Simulation summary

crystal  symmetry  functional  remark  result  experiment
orthorhombic Y2Mg3Al2  Cmmm  DFT-r2SCAN  -  interband ε2 (3 eV) 9.0; interband ε2 (5 eV) 4.8  -
BaNiZn3  Pm-3m  DFT-r2SCAN  -  electrons per atom (filled shells, Ba 5p) 6.0; band centre from the Fermi level (filled shells, Ba 5p) -14.05 eV; electrons per atom (filled shells, Ni 3d) 9.1; band centre from the Fermi level (filled shells, Ni 3d) -2.00 eV; electrons per atom (filled shells, Zn 3d) 10; band centre from the Fermi level (filled shells, Zn 3d) -7.26 eV  -
cubic MgCo6GaC2  Fm-3m  DFT-r2SCAN  -  shear modulus 98.5 GPa; Young's modulus 255 GPa; Poisson ratio 0.29; density 7.44 g/cm³; hydrostatic bulk modulus 206 GPa; universal anisotropy index 0.14  -
tetragonal ScCoPt2  P4/mmm  DFT-r2SCAN  -  interband ε2 (3 eV) 21; interband ε2 (5 eV) 8.7  -
Rb2USi4O12  P-1  DFT-r2SCAN  -  field gradient Vzz (U) 85.1 ×10²¹ V/m²; field gradient's asymmetry (U) 0.17  -
Nb3W3Mo2  Immm  DFT-r2SCAN  -  states at the Fermi level per eV per atom of its element (Nb 4d) 0.42; states at the Fermi level per eV per atom of its element (W 5d) 0.33; states at the Fermi level per eV per atom of its element (Mo 4d) 0.34  -
cubic FeCoRhGa  F-43m  DFT-r2SCAN  -  elastic constant (C11) 269 GPa; elastic constant (C12) 173 GPa; elastic constant (C44) 127 GPa  -
tetragonal BaC2  -  DFT-r2SCAN  elastically unstable  density 3.86 g/cm³  density = 3.895 g/cm³ (tetragonal, X-ray)